Simulation summary

[DFT-r2SCAN] tetragonal W2MoCr (P4/mmm, tetragonal): partial DOS of W 5d states at E_F per eV and W atom = 0.27, partial DOS of Mo 4d states at E_F per eV and Mo atom = 0.51, partial DOS of Cr 3d states at E_F per eV and Cr atom = 0.72
[DFT-r2SCAN] tetragonal Sc2MgHfN (P4/mmm, tetragonal): partial DOS of Sc 3d states at E_F per eV and Sc atom = 0.56, partial DOS of Hf 5d states at E_F per eV and Hf atom = 0.74, partial DOS of N 2p states at E_F per eV and N atom = 0.033
[DFT-r2SCAN] Y4Rh3Ir (P4/mmm): partial DOS of Y 4d states at E_F per eV and Y atom = 0.21, partial DOS of Rh 4d states at E_F per eV and Rh atom = 0.39, partial DOS of Ir 5d states at E_F per eV and Ir atom = 0.31
[DFT-r2SCAN] tetragonal MgZr4Cu (P4/mmm, tetragonal): partial DOS of Zr 4d states at E_F per eV and Zr atom = 0.72, partial DOS of Cu 3d states at E_F per eV and Cu atom = 0.080
[DFT-r2SCAN] orthorhombic ScCoAl4 (Pmma, orthorhombic): partial DOS of Sc 3d states at E_F per eV and Sc atom = 0.72, partial DOS of Co 3d states at E_F per eV and Co atom = 0.52, partial DOS of Al 3p states at E_F per eV and Al atom = 0.11
[DFT-r2SCAN] Mg4In7Ga (P-1): partial DOS of In 5s states at E_F per eV and In atom = 0.13, partial DOS of In 5p states at E_F per eV and In atom = 0.33, partial DOS of Ga 4s states at E_F per eV and Ga atom = 0.13, partial DOS of Ga 4p states at E_F per eV and Ga atom = 0.34
[DFT-r2SCAN] monoclinic Li3MnZr2Se6 (C2/m, monoclinic): partial DOS of Mn 3d states at E_F per eV and Mn atom = 0.19, partial DOS of Zr 4d states at E_F per eV and Zr atom = 1.15, partial DOS of Se 4p states at E_F per eV and Se atom = 0.070
[DFT-r2SCAN] hexagonal HoCd2 (P6/mmm, hexagonal): partial DOS of Ho 5d states at E_F per eV and Ho atom = 1.32, partial DOS of Cd 4d states at E_F per eV and Cd atom = 0.016
[DFT-r2SCAN] Fe2Rh3Pt4 (C2/m): partial DOS of Fe 3d states at E_F per eV and Fe atom = 0.50, partial DOS of Rh 4d states at E_F per eV and Rh atom = 1.32, partial DOS of Pt 5d states at E_F per eV and Pt atom = 0.63
[DFT-r2SCAN] cubic CoIrAl2 (Fm-3m, cubic): partial DOS of Co 3d states at E_F per eV and Co atom = 0.34, partial DOS of Ir 5d states at E_F per eV and Ir atom = 0.23, partial DOS of Al 3p states at E_F per eV and Al atom = 0.11
[r2SCAN+rVV10] monoclinic Sc4SnSbTe2 (P2/m, monoclinic): partial DOS of Te 5p states at E_F per eV and Te atom = 0.049
[DFT-r2SCAN] orthorhombic SrAu4Ga (Cmcm, orthorhombic): partial DOS of Sr 4d states at E_F per eV and Sr atom = 0.32, partial DOS of Au 5d states at E_F per eV and Au atom = 0.078, partial DOS of Ga 4s states at E_F per eV and Ga atom = 0.10, partial DOS of Ga 4p states at E_F per eV and Ga atom = 0.50
[r2SCAN+rVV10] rhombohedral GeAs3 (R-3m, rhombohedral): partial DOS of Ge 4s states at E_F per eV and Ge atom = 0.11, partial DOS of Ge 4p states at E_F per eV and Ge atom = 0.24, partial DOS of As 4s states at E_F per eV and As atom = 0.024, partial DOS of As 4p states at E_F per eV and As atom = 0.16
[DFT-r2SCAN] Zr2Al4C5 (R-3m): partial DOS of Zr 4d states at E_F per eV and Zr atom = 0.18, partial DOS of Al 3p states at E_F per eV and Al atom = 0.016, partial DOS of C 2p states at E_F per eV and C atom = 0.28
[r2SCAN+rVV10] FeTa2S6 (C2/m): partial DOS of Fe 3d states at E_F per eV and Fe atom = 0.49, partial DOS of Ta 5d states at E_F per eV and Ta atom = 0.17, partial DOS of S 3p states at E_F per eV and S atom = 0.055
[DFT-r2SCAN] MnZrTiSe4 (Cm): partial DOS of Mn 3d states at E_F per eV and Mn atom = 0.070, partial DOS of Zr 4d states at E_F per eV and Zr atom = 0.33, partial DOS of Ti 3d states at E_F per eV and Ti atom = 1.13, partial DOS of Se 4p states at E_F per eV and Se atom = 0.061